Task: estimate the HSE06 result for AgHg2GaS4 [I-42m].
Answer: calculated smallest direct band-gap energy E_g,dir 1.19 eV, calculated band gap with SOC 1.18 eV, D_calc 6.16 g/cm³ and energy relative to competing phases 2 meV/atom

Task: estimate the HSE06 result for NaP (sodium monophosphide) [P212121].
Answer: calculated smallest direct band-gap energy E_g,dir 1.59 eV

Measurements on InI2 (Pnna) find a density of 4.71 g/cm³ (298 K).
Q: What does r²SCANh give for InI2 (indium diiodide) [Pnna]?
A: The calculated smallest direct band-gap energy E_g,dir is 2.67 eV, the calculated band gap with SOC is 2.60 eV, the D_calc is 4.55 g/cm³ and the energy relative to competing phases is -21 meV/atom.

Q: What does HSE06 give for Fe3Sr2O8 [P-1]?
A: The calculated smallest direct band-gap energy E_g,dir is 2.43 eV.